Relaxed structures from a DFT study of CH3C(CH2)(CH3)NH2 adsorbed on Pt(111)

They can include metastable forms and reference structures, such as a clean host or a free molecule. Learned potentials proposed many of the starting structures, and made any amorphous part.

A slab (C4H10NPt76), relaxed in rev-vdW-DF2 with the first 38 atoms held:
91
Lattice="12.1874 0 0 -6.0937 10.5546 0 0 0 25" pbc="T T F"
Pt 0 0 6
Pt 4.811 0.555 6
Pt 9.622 1.111 6
Pt 2.245 1.667 6
Pt 7.056 2.222 6
Pt -0.321 2.777 6
Pt 4.49 3.333 6
Pt 9.301 3.889 6
Pt 1.924 4.444 6
Pt 6.735 5 6
Pt -0.641 5.555 6
Pt 4.169 6.111 6
Pt -3.207 6.666 6
Pt 1.604 7.222 6
Pt 6.414 7.777 6
Pt -0.962 8.333 6
Pt 3.849 8.888 6
Pt -3.528 9.444 6
Pt 1.283 9.999 6
Pt 3.207 0.37 8.283
Pt 8.018 0.926 8.283
Pt 0.641 1.481 8.283
Pt 5.452 2.037 8.283
Pt 10.263 2.592 8.283
Pt 2.886 3.148 8.283
Pt 7.697 3.703 8.283
Pt 0.321 4.259 8.283
Pt 5.132 4.814 8.283
Pt -2.245 5.37 8.283
Pt 2.566 5.925 8.283
Pt 7.377 6.481 8.283
Pt 0 7.036 8.283
Pt 4.811 7.592 8.283
Pt -2.566 8.147 8.283
Pt 2.245 8.703 8.283
Pt -5.132 9.258 8.283
Pt -0.321 9.814 8.283
Pt 4.49 10.369 8.283
Pt 1.605 0.187 10.531
Pt 6.425 0.735 10.539
Pt 11.232 1.289 10.538
Pt 3.853 1.853 10.54
Pt 8.666 2.401 10.534
Pt 1.283 2.967 10.538
Pt 6.101 3.516 10.528
Pt -1.28 4.075 10.542
Pt 3.536 4.632 10.536
Pt 0.961 5.746 10.535
Pt 3.218 7.407 10.541
Pt 0.648 8.513 10.533
Pt -1.919 9.628 10.534
Pt 2.906 10.174 10.538
Pt 8.348 5.192 10.564
Pt 5.787 6.311 10.57
Pt -1.629 6.853 10.585
Pt -4.172 7.949 10.592
Pt 5.483 9.05 10.583
Pt 0.007 0.023 12.837
Pt 4.836 0.576 12.833
Pt 9.636 1.113 12.836
Pt 2.258 1.693 12.832
Pt 7.071 2.223 12.835
Pt -0.307 2.788 12.838
Pt 4.497 3.342 12.833
Pt 9.319 3.868 12.826
Pt 1.936 4.455 12.832
Pt 6.727 4.971 12.806
Pt -0.608 5.554 12.835
Pt 4.172 6.113 12.827
Pt 1.624 7.232 12.837
Pt -0.917 8.359 12.829
Pt 3.863 8.9 12.84
Pt -3.506 9.498 12.797
Pt 1.305 10.009 12.832
Pt -3.185 6.691 12.939
Pt 6.422 7.789 13.03
N -3.389 6.552 15.044
H -3.493 9.334 15.006
C 6.496 7.557 15.094
H 8.497 5.575 15.171
H 5.917 6.639 15.285
H -2.442 6.625 15.438
H 5.937 8.407 15.515
C 7.86 7.467 15.798
C -3.656 8.822 15.979
H -2.675 8.726 16.472
H -4.294 9.477 16.587
H 7.211 5.816 17.082
C 7.639 6.825 17.18
H -3.604 6.758 17.742
H 6.937 7.434 17.768

A slab (C4H10NPt76), relaxed in rev-vdW-DF2 with the first 38 atoms held:
91
Lattice="12.1874 0 0 -6.0937 10.5546 0 0 0 25" pbc="T T F"
Pt 0 0 6
Pt 4.811 0.555 6
Pt 9.622 1.111 6
Pt 2.245 1.667 6
Pt 7.056 2.222 6
Pt -0.321 2.777 6
Pt 4.49 3.333 6
Pt 9.301 3.889 6
Pt 1.924 4.444 6
Pt 6.735 5 6
Pt -0.641 5.555 6
Pt 4.169 6.111 6
Pt -3.207 6.666 6
Pt 1.604 7.222 6
Pt 6.414 7.777 6
Pt -0.962 8.333 6
Pt 3.849 8.888 6
Pt -3.528 9.444 6
Pt 1.283 9.999 6
Pt 3.207 0.37 8.283
Pt 8.018 0.926 8.283
Pt 0.641 1.481 8.283
Pt 5.452 2.037 8.283
Pt 10.263 2.592 8.283
Pt 2.886 3.148 8.283
Pt 7.697 3.703 8.283
Pt 0.321 4.259 8.283
Pt 5.132 4.814 8.283
Pt -2.245 5.37 8.283
Pt 2.566 5.925 8.283
Pt 7.377 6.481 8.283
Pt 0 7.036 8.283
Pt 4.811 7.592 8.283
Pt -2.566 8.147 8.283
Pt 2.245 8.703 8.283
Pt -5.132 9.258 8.283
Pt -0.321 9.814 8.283
Pt 4.49 10.369 8.283
Pt 1.605 0.181 10.54
Pt 6.417 0.738 10.539
Pt 11.228 1.287 10.536
Pt 3.852 1.85 10.539
Pt 8.662 2.403 10.541
Pt 1.288 2.96 10.54
Pt 6.099 3.524 10.541
Pt -1.279 4.071 10.54
Pt 3.538 4.633 10.54
Pt 8.342 5.184 10.54
Pt 0.965 5.738 10.541
Pt -1.607 6.851 10.539
Pt 3.212 7.405 10.54
Pt 0.643 8.516 10.54
Pt -1.926 9.623 10.537
Pt 2.894 10.177 10.539
Pt 5.787 6.317 10.579
Pt -4.187 7.957 10.578
Pt 5.468 9.053 10.577
Pt 0.005 0.015 12.824
Pt 4.822 0.561 12.833
Pt 9.63 1.117 12.835
Pt 2.253 1.671 12.835
Pt 7.065 2.221 12.835
Pt -0.312 2.785 12.833
Pt 4.495 3.332 12.832
Pt 9.312 3.892 12.831
Pt 1.927 4.449 12.832
Pt 6.745 4.998 12.831
Pt -0.632 5.56 12.834
Pt 4.172 6.113 12.83
Pt -3.191 6.672 12.832
Pt 1.607 7.23 12.832
Pt -0.953 8.338 12.835
Pt 3.851 8.9 12.832
Pt -3.513 9.453 12.823
Pt 1.288 10.007 12.834
Pt 6.42 7.78 13.078
H 6.69 5.159 15.138
H 4.33 6.178 15.14
C 6.539 8.052 15.161
H -4.579 8.269 15.323
H 5.962 8.978 15.324
C 6.894 5.694 16.09
H 7.976 5.899 16.124
C 4.582 6.691 16.093
H 3.988 7.619 16.13
C 6.078 6.98 16.167
H 6.629 5.021 16.918
H 4.276 6.035 16.92
N 6.336 7.575 17.494
H 7.329 7.781 17.632
H 5.804 8.438 17.634
